DFT results

Calculations on an In atom (bonded to 6 O; to 5 O without the defect; 3.48 Å from the defect) at an O vacancy with one H 2.3 Å away (charge -1; as H on metal; the missing O was bonded to 3 In; the metals nearest to the vacant site are In at 1.5 Å, In at 1.9 Å, In at 2.3 Å, In at 3.1 Å and In at 3.5 Å) in amorphous 10:1:1 indium-gallium-zinc oxide with LAK on r2SCAN geometries (remark: such values missed their lab check, which had only other elements; a learned potential made the glass; it may ionize in a larger cell; metals trap two of the electrons, and in HSE06 such forms are almost never as stable as charge +1) yield a quadrupole coupling C_Q of ¹¹⁵In of 293 MHz.
With LAK on r2SCAN geometries, we obtain for an In atom (bonded to 5 O and 1 H; to 6 O without the defect; 2.03 Å from the defect) at an O vacancy holding two H (charge +2; as one H on metal and a hydroxyl; the missing O was bonded to 3 In and 1 Zn; nearest metals In at 2.1 Å, In at 2.1 Å, Zn at 2.5 Å, In at 2.6 Å and Zn at 3.2 Å) in amorphous 2:1:3 indium-gallium-zinc oxide (remark: such values missed their lab check, which had only other elements; a learned potential made the glass) a quadrupole coupling C_Q of ¹¹⁵In of 74 MHz.
With r2SCAN, we obtain for an In atom (with a share of the trapped electrons; neighbours O at 2.10, 2.16, 2.17, 2.23 and 2.36 Å; nearest metal In at 3.21 Å; 2.29 Å from the defect) at an O vacancy (charge 0; the missing O was bonded to 4 In; nearest metals In at 1.7 Å, In at 2.3 Å, In at 2.6 Å, In at 2.7 Å and Ga at 2.9 Å) in amorphous ternary oxide containing indium and gallium in a mole ratio of 3 to 1 (remark: such values missed their lab check, which had only other elements; a learned potential made the glass; it may ionize in a larger cell) a quadrupole coupling C_Q of ¹¹⁵In of -226 MHz and a field-gradient asymmetry η of 0.73.
With r2SCAN with semicore states, we obtain for an In atom (bonded to 6 O at 2.11 to 2.31 Å) (the higher in coupling of 2 such) in amorphous ternary oxide containing indium and zinc in a mole ratio of 1 to 1 (defect-free, quenched sample 5) (remark: such values missed their lab check, which had only other elements; a learned potential made the glass) a quadrupole coupling C_Q of ¹¹⁵In of 207 MHz.
With r2SCAN, we obtain for an In atom (bonded to 5 O; 3.81 Å from the defect) at an O vacancy holding two H (charge +2; as one H on metal and a hydroxyl; the missing O was bonded to 2 In and 1 Ga; nearest metals Ga at 1.8 Å, In at 2.3 Å, In at 2.4 Å, Zn at 3.4 Å and Zn at 3.7 Å) in amorphous 5:1:6 indium-gallium-zinc oxide (remark: such values missed their lab check, which had only other elements; a learned potential made the glass) a quadrupole coupling C_Q of ¹¹⁵In of 323 MHz and a field-gradient asymmetry η of 0.36.
Calculations on an In atom (bonded to 6 O at 2.10 to 2.59 Å) in amorphous 2:3:1 indium-gallium-zinc oxide (defect-free, quenched sample 3) with LAK on r2SCAN geometries (remark: such values missed their lab check, which had only other elements; a learned potential made the glass) yield a quadrupole coupling C_Q of ¹¹⁵In of -195 MHz.
Calculations on an In atom (bonded to 5 O; 3.84 Å from the defect) at an O vacancy holding one H (charge +1; as H on metal; the missing O was bonded to 1 In and 2 Zn; nearest metals Zn at 1.8 Å, Zn at 1.9 Å, In at 2.0 Å, In at 3.2 Å and In at 3.7 Å) in amorphous In-Zn oxide (In:Zn = 5:1) with r2SCAN (remark: such values missed their lab check, which had only other elements; a learned potential made the glass) yield a quadrupole coupling C_Q of ¹¹⁵In of 191 MHz and a field-gradient asymmetry η of 0.44.
With HSE06 on r2SCAN geometries, we obtain for an In atom (bonded to 6 O; 3.77 Å from the defect) at an O vacancy (charge +2; the missing O was bonded to 1 In and 2 Ga; nearest metals Ga at 1.7 Å, Ga at 2.0 Å, In at 2.5 Å, Ga at 3.0 Å and Ga at 3.0 Å) in amorphous ternary oxide containing indium and gallium in a mole ratio of 1 to 2 (remark: such values missed their lab check, which had only other elements; a learned potential made the glass) a quadrupole coupling C_Q of ¹¹⁵In of -173 MHz.
Calculations on an In atom (bonded to 6 O; 3.96 Å from the defect) at interstitial H (charge +1; as a hydroxyl; nearest metals Ga at 2.4 Å, In at 2.6 Å, Ga at 2.6 Å, In at 2.9 Å and In at 2.9 Å) in amorphous 3:1:1 indium-gallium-zinc oxide with r2SCAN (remark: such values missed their lab check, which had only other elements; a learned potential made the glass; the sign means little, as η is near 1) yield a quadrupole coupling C_Q of ¹¹⁵In of -221 MHz and a field-gradient asymmetry η of 0.93.
With HSE06 on r2SCAN geometries, we obtain for an In atom (bonded to 4 O; 3.09 Å from the defect) at interstitial H (charge +1; as a hydroxyl; nearest metals In at 2.6 Å, In at 2.7 Å, In at 3.1 Å, In at 3.3 Å and In at 3.4 Å) in amorphous In2O3 (remark: such values missed their lab check, which had only other elements; a learned potential made the glass; includes a lasting rearrangement of the glass) a quadrupole coupling C_Q of ¹¹⁵In of 267 MHz.
Calculations on an In atom (bonded to 6 O; 3.88 Å from the defect) at interstitial H (charge -1; as H on metal; nearest metals Zn at 1.6 Å, Zn at 1.7 Å, In at 2.9 Å, In at 3.3 Å and Zn at 3.6 Å) in amorphous ternary oxide containing indium and zinc in a mole ratio of 2 to 1 with LAK on r2SCAN geometries (remark: such values missed their lab check, which had only other elements; a learned potential made the glass; usually not the lowest form at this charge; includes a lasting rearrangement of the glass) yield a quadrupole coupling C_Q of ¹¹⁵In of 110 MHz.
With HSE06 on r2SCAN geometries, we obtain for an In atom (bonded to 6 O; 3.98 Å from the defect) at an O vacancy with one H 2.5 Å away (charge -1; as H on metal; the missing O was bonded to 4 In; the metals nearest to the vacant site are In at 1.9 Å, In at 2.0 Å, In at 2.5 Å, In at 2.7 Å and Ga at 3.6 Å) in low-density a-InGaZnO4 (ρ = 5.53 g/cm³) (remark: such values missed their lab check, which had only other elements; a learned potential made the glass; metals trap two of the electrons, and in HSE06 such forms are almost never as stable as charge +1; includes a lasting rearrangement of the glass) a quadrupole coupling C_Q of ¹¹⁵In of 187 MHz.
With r2SCAN, we obtain for an In atom (bonded to 5 O; 3.88 Å from the defect) at an O vacancy holding one H (charge +1; as H on metal; the missing O was bonded to 1 In, 2 Ga and 1 Zn; nearest metals Ga at 1.8 Å, Zn at 1.8 Å, In at 2.2 Å, Ga at 2.9 Å and In at 3.7 Å) in amorphous 2:1:1 indium-gallium-zinc oxide (remark: such values missed their lab check, which had only other elements; a learned potential made the glass) a quadrupole coupling C_Q of ¹¹⁵In of -221 MHz and a field-gradient asymmetry η of 0.49.
Calculations on an In atom (bonded to 5 O; to 6 O without the defect; 3.96 Å from the defect) at an O vacancy (charge +2; the missing O was bonded to 2 In and 1 Ga; nearest metals In at 2.2 Å, In at 2.2 Å, Ga at 2.9 Å, In at 3.1 Å and Ga at 3.2 Å) in amorphous ternary oxide containing indium and gallium in a mole ratio of 2 to 1 with HSE06 on r2SCAN geometries (remark: such values missed their lab check, which had only other elements; a learned potential made the glass) yield a quadrupole coupling C_Q of ¹¹⁵In of 260 MHz.
Calculations on an In atom (neighbours O at 2.05, 2.22, 2.24, 2.38 and 2.42 Å; H at 1.80 Å; nearest metal Zn at 2.86 Å; 1.8 Å from the defect) at interstitial H (charge -1; as H on metal; nearest metals In at 1.8 Å, Ga at 2.4 Å, Ga at 2.9 Å, In at 2.9 Å and Zn at 3.0 Å) in amorphous 3:2:1 indium-gallium-zinc oxide with r2SCAN (remark: such values missed their lab check, which had only other elements; a learned potential made the glass; usually not the lowest form at this charge) yield a quadrupole coupling C_Q of ¹¹⁵In of -444 MHz and a field-gradient asymmetry η of 0.42.
Calculations on an In atom (bonded to 5 O; 3.10 Å from the defect) at interstitial H (charge -1; as a hydroxyl; nearest metals Ga at 2.4 Å, Ga at 2.5 Å, Ga at 2.6 Å, Ga at 3.0 Å and In at 3.1 Å) in amorphous 1:4:1 indium-gallium-zinc oxide with LAK on r2SCAN geometries (remark: such values missed their lab check, which had only other elements; a learned potential made the glass; metals trap two of the electrons, and in HSE06 such forms are almost never as stable as charge +1; the sign means little, as η is near 1) yield a quadrupole coupling C_Q of ¹¹⁵In of -129 MHz.